Simulation summary

We ran r²SCAN on ZrFe3 (No. 166) and found that its shear modulus is 86 GPa and its Young's modulus (Y) is 216 GPa.
When Ca2Zn7Ga (Amm2) is calculated with r²SCAN, the net magnetic moment μ is 0.0 μ_B/atom.
We ran r2SCAN+rVV10 on a cubic BAs(110) slab and found that its valence band maximum below the vacuum level is 5.3 eV.
When K2SbO2(PO4) (No. 62) is calculated with r²SCAN (remark: without LO-TO splitting), the maximum zone-center phonon frequency (no LO-TO splitting) is 1212 1/cm.
When lambda-LaBO3 (temperature: 150) is calculated with HSE06, the lattice contribution to the thermal conductivity at 150 K, maximum over all directions (Boltzmann transport, HSE06) is 6.86 W/m·K, the mean lattice contribution to the thermal conductivity at 150 K with all elements monoisotopic (Boltzmann equation, HSE06) is 6.75 W/m·K, the Γ_4ph/Γ_total of heat-carrying modes (150 K, BTE, HSE06) is 4.3 %, the mean free path above which phonons carry half of the heat at 150 K (Boltzmann transport, HSE06) is 41.4 nm, the aa component of the lattice thermal conductivity tensor at 150 K (phonon Boltzmann equation, DFT-HSE06) is 6.86 W/m·K and the HSE06 phonon thermal conductivity in the b direction at 150 K from Boltzmann transport theory is 6.30 W/m·K.
When Pb4Hf3TiO12 (Pm) is calculated with r2SCANh, the static relative permittivity is 66.
When Hf4TiN4 (I4/m) is calculated with r²SCAN (remark: the magnetic order is undecided), the net magnetic moment μ is 0.1 μ_B/atom.
When CsPt2Bi2 (No. 12) is calculated with r2SCAN+rVV10, the ω_p (E ∥ a) is 1.54 eV, the ω_p,b is 4.50 eV, the intraband plasma frequency for c-axis polarisation is 4.19 eV and the largest principal value of the plasma frequency tensor is 4.50 eV.
We ran r²SCAN on GdZn3N3 (No. 194) and found that its net magnetic moment μ is 0.0 μ_B/atom.
When AgMg2InS4 (Pmn21) is calculated with r²SCAN, the calculated min. direct gap is 2.26 eV.
We ran r²SCAN on double perovskite Ba2ScTaO6 (No. 225) and found that its r2SCAN electronic dielectric constant is 4.55.
We ran r²SCAN on Mg3V2O8 (No. 64) (remark: without LO-TO splitting) and found that its maximum zone-center phonon frequency (no LO-TO splitting) is 926 1/cm.
We ran r²SCAN on Tc3Fe13 (No. 38) and found that its calculated band gap E_g is 0.0 eV.
We ran r2SCAN with the gap of HSE06, with independent particles on Zn2SiO4 phase II and found that its maximum principal index of refraction at λ = 1550 nm is 1.74.
We ran r²SCAN on double perovskite Ba2MgWO6 (Fm-3m) and found that its crystal density is 7.21 g cm⁻³, its formation energy ΔE_cp relative to the most competing phases is -54 meV/atom and its cohesive energy per atom is 6.08 eV/atom.
When CoMnTe (No. 216) is calculated with r²SCAN, the bulk modulus is 116 GPa.